DFT results

Within r²SCAN, KBiW2O8 [C2/c] is found to have a mean phonon frequency (K) of 107 cm-1, a mean phonon frequency (Bi) of 93 cm-1, a mean phonon frequency (W) of 198 cm-1 and a mean phonon frequency (O) of 443 cm-1.

Within r²SCAN, Mn3Ni2 [P4/mmm] is found to have a mean phonon frequency (Mn) of 198 cm-1 and a mean phonon frequency (Ni) of 196 cm-1.

Within r²SCAN, cubic AuHoSn [F$\bar{4}$3m] is found to have a mean phonon frequency (Ho) of 112 cm-1, a mean phonon frequency (Au) of 94 cm-1 and a mean phonon frequency (Sn) of 126 cm-1.

Within r²SCAN+rVV10, monoclinic Cl$_6$MgRa$_2$ [P2$_1$/c] is found to have a mean phonon frequency (Ra) of 56 cm-1, a mean phonon frequency (Mg) of 270 cm-1 and a mean phonon frequency (Cl) of 157 cm-1.

rhombohedral CuScTe$_2$ [R3m] was studied in r²SCAN+rVV10, where its mean phonon frequency (Cu) equals 130 cm-1, its mean phonon frequency (Sc) equals 183 cm-1 and its mean phonon frequency (Te) equals 110 cm-1.

Cs3P6N11 [P4132] was studied in r²SCAN, where its mean phonon frequency (Cs) equals 70 cm-1, its mean phonon frequency (P) equals 580 cm-1 and its mean phonon frequency (N) equals 654 cm-1.

Within r²SCAN+U, NaFeO2 [Pna21] is found to have a mean phonon frequency (Na) of 202 cm-1, a mean phonon frequency (Fe) of 273 cm-1 and a mean phonon frequency (O) of 417 cm-1.

Within r²SCAN, tetragonal lanthanum iron arsenide oxide is found to have a mean phonon frequency (La) of 134 cm-1, a mean phonon frequency (Fe) of 182 cm-1, a mean phonon frequency (As) of 160 cm-1 and a mean phonon frequency (O) of 369 cm-1.

rhombohedral AsHgInSe [R3m] was studied in r²SCAN+rVV10, where its mean phonon frequency (Hg) equals 58 cm-1, its mean phonon frequency (In) equals 121 cm-1, its mean phonon frequency (As) equals 175 cm-1 and its mean phonon frequency (Se) equals 142 cm-1.

Within r²SCAN, monoclinic AgInO$_8$Se$_2$ [C2/m] is found to have a mean phonon frequency (Ag) of 73 cm-1, a mean phonon frequency (In) of 163 cm-1, a mean phonon frequency (Se) of 334 cm-1 and a mean phonon frequency (O) of 439 cm-1.

Within r²SCAN+rVV10, monoclinic platinum(IV) sulfate [C2/m] is found to have a mean phonon frequency (Pt) of 184 cm-1, a mean phonon frequency (S) of 651 cm-1 and a mean phonon frequency (O) of 530 cm-1.

cubic PdSSn [P2$_1$3] was studied in r²SCAN, where its mean phonon frequency (Pd) equals 156 cm-1, its mean phonon frequency (Sn) equals 132 cm-1 and its mean phonon frequency (S) equals 253 cm-1.